Simulation summary

According to PBEsol, the silicon (001) surface after addition of 1 B and 1 C (geometry 87561a) has an energy relative to the initial configuration of -1.61 eV.

According to r2SCAN, orthorhombic NbCo2Ni [Ama2, orthorhombic] has a net magnetization of 0.0 μB per atom.

According to r2SCAN, MoSi2-type Ti2Pd(001) surface has a work function of 4.2 eV.

According to PBEsol, MoS2: monolayer MoS2 with 3 H added and 1 S removed, structure 5a208f has an energy relative to the initial configuration of -1.46 eV.

At the r2SCAN level, NaCl-type RhH(311) surface shows a work function of 5.3 eV.

At the r2SCAN level, hexagonal RbAu5(30-31) surface [P6/mmm, hexagonal] shows a surface energy of 0.7 J m⁻².

At the r2SCAN level, TcPt3B [P-3m1] shows a volumetric mass density of 17.32 g cm⁻³, a ΔE vs. competing phases of 88 meV per atom, an atomisation energy per atom of 6.08 eV per atom and a DOS at the Fermi level of 1.18 per eV per atom.

According to r2SCAN+rVV10, orthorhombic MgSn2O5(110) surface [Cmcm, orthorhombic] has an electron affinity (semilocal DFT) of 4.46 eV and a semilocal ionization energy of 7.08 eV.